Computed values

rock-salt SiTe; r2SCAN+rVV10; ρ_calc 5.412 g cm⁻³; nearest-neighbor distance averaged over all atoms 2.880 angstrom; unit-cell edge length a 5.760 angstrom; d_min(Si–any atom) 2.880 angstrom
Pt3Pd6Tl2Cd (space group C2/m); DFT-r2SCAN; ρ_calc 14.72 g cm⁻³; nearest-neighbor distance averaged over all atoms 2.818 angstrom; unit-cell edge length a 9.682 angstrom; lattice parameter b 5.821 angstrom; lattice constant c 6.999 angstrom; lattice angle β of the conventional cell 93.23 °
CaFeO4 (space group I41/a); DFT-HSE06; ρ_calc 3.568 g cm⁻³; nearest-neighbor distance averaged over all atoms 1.765 angstrom; unit-cell edge length a 5.003 angstrom; lattice constant c 11.90 angstrom; mean distance between the iron site and the 4 closest atoms 1.627 angstrom
Na2ZnPbSeS3 (space group Cm); DFT-r2SCAN; ρ_calc 3.869 g cm⁻³; nearest-neighbor distance averaged over all atoms 2.478 angstrom; unit-cell edge length a 8.007 angstrom; lattice parameter b 7.894 angstrom; lattice constant c 7.728 angstrom; lattice angle β of the conventional cell 119.8 °
Mg2ZrO4 (space group C2/m); DFT-HSE06; ρ_calc 3.763 g cm⁻³; nearest-neighbor distance averaged over all atoms 1.982 angstrom; unit-cell edge length a 10.95 angstrom; lattice parameter b 3.328 angstrom; lattice constant c 5.141 angstrom; lattice angle β of the conventional cell 106.2 °
Pb2TeI2 (space group R-3m); r2SCAN+rVV10; ρ_calc 6.764 g cm⁻³; nearest-neighbor distance averaged over all atoms 3.240 angstrom; unit-cell edge length a 4.573 angstrom; lattice constant c 32.37 angstrom; mean distance between the lead site and the 6 closest atoms 3.242 angstrom
BaLaAuS3 (space group Cmcm); DFT-HSE06; ρ_calc 6.058 g cm⁻³; nearest-neighbor distance averaged over all atoms 2.686 angstrom; unit-cell edge length a 4.214 angstrom; lattice parameter b 13.77 angstrom; lattice constant c 10.76 angstrom; mean distance between the gold site and the 4 closest atoms 2.547 angstrom
FrK3I4 (space group Cmmm); DFT-HSE06; ρ_calc 3.515 g cm⁻³; nearest-neighbor distance averaged over all atoms 3.613 angstrom; unit-cell edge length a 10.46 angstrom; lattice parameter b 14.75 angstrom; lattice constant c 5.194 angstrom; mean distance between the iodine site and the 6 closest atoms 3.689 angstrom
Cd3Ga3Bi3SeS2 (space group Cm); DFT-r2SCAN; ρ_calc 6.237 g cm⁻³; nearest-neighbor distance averaged over all atoms 2.523 angstrom; unit-cell edge length a 7.563 angstrom; lattice parameter b 13.10 angstrom; lattice constant c 7.509 angstrom; lattice angle β of the conventional cell 109.6 °
W3Ti (space group Fm-3m); DFT-r2SCAN; ρ_calc 15.77 g cm⁻³; nearest-neighbor distance averaged over all atoms 2.736 angstrom; unit-cell edge length a 6.320 angstrom; mean distance between the titanium site and the 8 closest atoms 2.736 angstrom
Li4Hf2ZnIn5 (space group I4/mmm); DFT-r2SCAN; ρ_calc 7.592 g cm⁻³; nearest-neighbor distance averaged over all atoms 2.850 angstrom; unit-cell edge length a 4.573 angstrom; lattice constant c 21.43 angstrom; mean Zn–neighbor distance (8 nearest neighbors) 2.765 angstrom; mean In–neighbor distance (8 nearest neighbors) 2.934 angstrom
Nb2RuAl3 (space group R-3m); DFT-r2SCAN; ρ_calc 6.567 g cm⁻³; nearest-neighbor distance averaged over all atoms 2.620 angstrom; unit-cell edge length a 5.173 angstrom; lattice constant c 12.04 angstrom; mean distance between the niobium site and the 16 closest atoms 3.017 angstrom
Nb2SnS6 (space group P-3m1); r2SCAN+rVV10; ρ_calc 4.433 g cm⁻³; nearest-neighbor distance averaged over all atoms 2.506 angstrom; unit-cell edge length a 3.479 angstrom; lattice constant c 17.76 angstrom; mean distance between the niobium site and the 6 closest atoms 2.496 angstrom
CaZrPt2Sn (space group I-4m2); DFT-r2SCAN; ρ_calc 9.622 g cm⁻³; nearest-neighbor distance averaged over all atoms 2.781 angstrom; unit-cell edge length a 4.310 angstrom; lattice constant c 11.90 angstrom; mean distance between the zirconium site and the 8 closest atoms 2.895 angstrom
Cs2LiInI4 (space group P2/m); DFT-r2SCAN; ρ_calc 4.019 g cm⁻³; nearest-neighbor distance averaged over all atoms 3.389 angstrom; unit-cell edge length a 8.701 angstrom; lattice parameter b 5.050 angstrom; lattice constant c 8.879 angstrom; lattice angle β of the conventional cell 108.6 °
AgHg2InSe3S (space group Cm); DFT-r2SCAN; ρ_calc 6.652 g cm⁻³; nearest-neighbor distance averaged over all atoms 2.564 angstrom; unit-cell edge length a 8.635 angstrom; lattice parameter b 8.614 angstrom; lattice constant c 7.356 angstrom; lattice angle β of the conventional cell 125.4 °